Compound	Space group	System	Functional	Result
Au1 Cl6 Hg1 Tl2	C2/m, monoclinic	-	r2SCAN+rVV10	mean Bader effective charge Q_B of Tl 0.78 e; mean Bader effective charge Q_B of Hg 0.88 e; mean Bader effective charge Q_B of Au 0.69 e; mean Bader effective charge Q_B of Cl -0.52 e
Mg2HfRh3	P4/mmm	-	r²SCAN	orbital-resolved DOS at E_F for Hf 5d (eV⁻¹ per Hf atom) 0.28; orbital-resolved DOS at E_F for Rh 4d (eV⁻¹ per Rh atom) 0.32
Ni1 Zn5 Zr1	P4/mmm, tetragonal	-	r²SCAN	intraband plasma frequency 4.70 eV; rms band velocity at the Fermi level 5.97 ×10⁵ m/s; resistivity–mean free path product (ρλ) 14.0 ×10⁻¹⁶ Ω m²; ω_p,min 4.60 eV; ω_p,max 4.75 eV; electrical resistivity times electron mean free path (ρ·λ) for transport along the best axis 13.5 ×10⁻¹⁶ Ω m²
Mn1 Na4 Np3 Se8	R-3m, rhombohedral	-	r2SCAN+rVV10	magnetic moment per atom 0.0 μB per atom
Y5CoGa2	Pbam	-	r²SCAN	DOS at E_F 0.50 per eV per atom
FeRuIr3	C2/m	99Ru Mössbauer spectrum	r²SCAN	isomeric shift of ruthenium referred to Ru metal -0.14 mm/s; Ru quadrupole interaction eQV_zz 0.08 mm/s; EFG V_zz (Ru) 1.04 ×10²¹ V/m²; η_Q(Ru) 0.08
Li1 O6 Sb1 Te1	P-31c, trigonal	-	r²SCAN	tellurium 5p occupation number per atom 1.3; normalized first moment of the occupied Te 5p projected density of states about the VBM -4.98 eV; oxygen 2p occupation number per atom 5.0; normalized first moment of the occupied O 2p projected density of states about the VBM -2.13 eV
La3 Mn2 N5	Immm, orthorhombic	-	r2SCAN + SOC	anisotropy constant K 1.33 MJ/m³; magnetic anisotropy energy (MAE) 0.61 meV per magnetic atom